We ran vdW-DF-C09 on CaYAuAg (#216) (remark: doubtful: it includes the strain energy of another functional's geometry) and found that its heat of formation is -0.6 eV per atom. We ran r2SCAN on MgHf$_4$In$_5$ (#123) and found that its DOS within ~0.2 eV of E$_F$ is 0.468 states/eV per atom. When the (010) surface plane of AgSnCrSe$_3$ (#63) (14.4 Å film) is calculated with vdW-DF2, the total magnetic moment per atom is 0.5 μ_B/atom. When Zr$_2$Ti$_2$PdAu (#119) is calculated with rMS-RPBEl, the DOS within ~0.4 eV of E$_F$ is 0.735 states/eV per atom and the energy relative to the composition-weighted average of Zr$_4$PdAu and Ti$_4$PdAu in their P4/mmm forms is 37.56 meV atom⁻¹. We ran optB86b-vdW on a substitutional Be impurity at the Al site (BeAl) in ordered Ga$_{0.75}$Al$_{0.25}$P$_{0.5}$As$_{0.5}$ (#115) (1 in 4) (remark: doubtful: it includes the strain energy of another functional's geometry) and found that its substitutional energy is 1.1 eV. We ran HSE06 on ordered Mg$_{0.75}$Cd$_{0.25}$Se$_{0.25}$Te$_{0.75}$ (#38) and found that its directionally averaged hole effective mass (harmonic mean) is 0.405 mₑ and its energy relative to the composition-weighted average of Cd$_4$SeTe$_3$ and Mg$_4$SeTe$_3$ in their Amm2 forms is 8.614 meV atom⁻¹. When a neutral In vacancy (VIn) (site 1 of 2) in Pd$_{12}$In$_3$Sn (#123) (32-atom cell) is calculated with GAM, the DOS within ~0.4 eV of E$_F$ is 0.773 states/eV per atom. When a neutral Ca vacancy (VCa) in Ca$_2$Zn$_2$In (#127) (30-atom cell) is calculated with r2SCAN, the average outward relaxation of the first-neighbor shell around the defect is -0.276 angstrom and the max. displacement of host atoms is 0.308 angstrom. We ran r2SCAN on Al$_{11}$InP$_2$Sb$_{10}$ (#38) and found that its heat of formation is -0.3 eV per atom. We ran r2SCAN on a neutral Cl vacancy (VCl) in Na$_3$MoCl$_6$ (#163) (40-atom cell, from the pure elements) and found that its E$_f$ is 3.6 eV. When CsKPdH4 (I-4m2) is calculated with r2SCAN, the m$_e$* is 0.92 mₑ. We ran PBEsol on ordered In$_{0.6}$Al$_{0.4}$Sb (#160) and found that its heat of formation is -0.1 eV per atom. We ran HSE06 on neutral antisite Ti on the Cu sublattice (TiCu) in TiRhCuSn (#216) (32-atom cell) (remark: doubtful: the moment doesn't fit the electron count, so bands are partly filled on this k-mesh) and found that its calculated HOMO-LUMO energy gap ΔE$_{HL}$ is 0.000 eV, its total spin magnetic moment of the cell is 2.5 Bohr magnetons and its largest on-site spin moment is 1.299 Bohr magnetons. We ran PET-MAD-S 1.6 (machine-learned potential) on In4GeS3 (I4/mmm) and found that its G$_H$ is 29.54 GPa, its aggregate Young's modulus Y (VRH) is 76.36 GPa, its elastic modulus C$_{11}$ is 109.7 GPa, its elastic modulus C$_{12}$ is 35.04 GPa, its elastic modulus C$_{13}$ is 37.35 GPa and its elastic modulus C$_{33}$ is 113.1 GPa. When Se substituting for S (site 2 of 3) in As2S5 (C2/c) (10% Se) is calculated with r2SCAN+D3(BJ), the cell parameter a is 14.30 angstrom, the b lattice parameter is 8.665 angstrom, the lattice parameter c is 6.254 angstrom, the mean shortest interatomic distance from the doping site is 2.135 angstrom and the change in average atomic volume is 1.638 %. When ScTaO$_4$ (#88) is calculated with SevenNet-0 (machine-learned potential), the atomic volume is 11 Å³ per atom. We ran HISS on NaO$_3$ (#44) and found that its DOS within ~0.2 eV of E$_F$ is 0.224 states/eV per atom and its ⟨v$_F$⟩ is 3.340 10⁵ m/s. We ran PBEsol on BaMgSi (Pnma) and found that its calculated HOMO-LUMO energy gap ΔE$_{HL}$ is 0.112 eV. When CaO$_2$ (#33) is calculated with PBEsol, the calculated electronic band gap is 3.5 eV. When Sc$_2$Se$_3$ (#11) is calculated with mBEEF, the directionally averaged hole effective mass (harmonic mean) is 0.587 mₑ. When a (11-20) thin film of AgCu$_2$ (about 8 Å thick ({211} on the underlying cubic axes), with Rh for the outermost Ag) is calculated with HISS (remark: doubtful), the DOS within ~0.2 eV of E$_F$ is 0.263 states/eV per atom. We ran LDA on Ti$_4$FeNi (#65) and found that its DOS within ~0.2 eV of E$_F$ is 1.112 states/eV per atom. We ran r2SCAN+SOC on a substitutional As impurity at the Zn site (AsZn) (6-fold site) in Zr$_3$Zn$_3$N (#227) (1 in 12) and found that its DOS within ~0.4 eV of E$_F$ is 0.561 states/eV per atom. When a substitutional Bi impurity at the Se site (BiSe) (next to 1 Se) in AsSe$_2$ (#12) (1 in 24) is calculated with rVV10, the substitutional energy is 0.4 eV. We ran PBEsol on Cu$_2$AgZn$_4$ (#12) and found that its atomic volume is 14 Å³ per atom. We ran r2SCAN-L on CrIr5 (P-62m) and found that its DOS within ~0.2 eV of E$_F$ is 0.845 states/eV per atom. When As substituting for Ge (9-fold site) in Sc3Ni4Ge4 (Immm) (1 in 12) is calculated with LDA, the DOS within ~0.4 eV of E$_F$ is 0.553 states/eV per atom. We ran HSE06 on a substitutional Mg impurity at the Sc site (MgSc) (12-fold site) in Sc$_5$Pd$_4$Si$_6$ (#12) (1 in 10) and found that its substitutional energy is 1.9 eV. We ran r2SCAN+SOC on a substitutional Hf impurity at the vanadium site (Hf$_\text{V}$) in Nb$_2$VMo (#216) (1 in 8) and found that its substitutional energy is 0.4 eV. When a substitutional Mn impurity at the Mo site (MnMo) in MoAl$_5$ (#182) (1 in 6) is calculated with PBEsol, the DOS within ~0.4 eV of E$_F$ is 0.225 states/eV per atom. When a neutral S vacancy (VS) in a sheet of Hf$_3$S$_2$SeTe$_3$ (36-atom cell) is calculated with HSE12 (remark: doubtful: the k-mesh, or the interpolation on it, may be too coarse), the conduction band minimum below the vacuum level is 4.3 eV. We ran mBEEF on Hf$_2$Zr$_2$CoRuSi$_4$ (#8) (remark: doubtful: it includes the strain energy of another functional's geometry) and found that its energy relative to the composition-weighted average of HfZrCoSi$_2$ and HfZrRuSi$_2$ in their C2/m forms is 9.958 meV atom⁻¹.